DFT results

When Ge-substituted AlAs (F-43m, Al-site dopant fraction 6.25%, dopant concentration 1.4×10²¹ cm⁻³) (regular array of uncharged dopant atoms, r2SCAN-optimized cell of the undoped host, site point group -43m) is calculated with DFT-r2SCAN (remark: not checked against measurements), the average bond length around Ge is 2.535 angstrom, the displacement of the Ge atom from its ideal lattice site is 0.00 angstrom, the M_tot per dopant is 0.87 Bohr magnetons and the mean nearest-neighbour distance at the substitution site in the pristine host is 2.459 angstrom.
We ran DFT-r2SCAN on Zn2SnO4 (P4122) with Ge on 3.12% of the Zn sites (7.7×10²⁰ cm⁻³) (periodic array of neutral dopants, site beside 6 O, at the undoped r2SCAN lattice, site symmetry 2) (remark: not checked against measurements; another form is close in energy, and other methods may prefer it) and found that its average bond length around Ge is 1.950 angstrom, its shortest distance from Ge to an atom in its first coordination shell is 1.905 angstrom, its longest Ge nearest-neighbor bond length is 2.008 angstrom, its displacement of the Ge atom from its ideal lattice site is 0.06 angstrom, its mean nearest-neighbour distance at the substitution site in the pristine host is 2.123 angstrom and its mean lattice strain Δa/a on cell relaxation is 0.212 %.